DFT results

crystal, symmetry, case, theory, result
Li2MnGeSe4, I-42m, spin-parallel state, r2SCAN50, calculated band gap 4.71 eV
Ruddlesden-Popper Ba2ZrO4, I4/mmm, +4.5% shear strain between [001] and [100], DFT (r2SCAN), energy relative to the unstrained cell 4.854 meV/atom; shear stress 2.031 GPa